Simulation summary

At the ωB97M-V//r2SCAN+rVV10 level, hexafluoroacetylacetone (enol) adsorbed on α-quartz SiO2(0001) with 9.7 geminal silanols per nm² (coverage 0.70 per nm², intact) (remark: the same calculation in r2SCAN+rVV10 missed its lab check) shows an adsorption energy (negative if bound) of -0.60 eV.